Calculated properties

formula & case & method & remark & direct multiphonon capture cross-section at 300 K (electron capture at charge 0) [cm²] \\
\hline
m-HfO₂ & Ir interstitial defect, total magnetization (μB): 1 for q = 0, 0 for q = -1, metastable minimum for q = 0 & r2SCAN + one-dimensional multiphonon theory with HSE06 coupling & one charge is never the lowest (negative U); the carrier changes its orbital on the way; such values missed their lab check badly, and real capture can be far faster & 2.1e-17 \\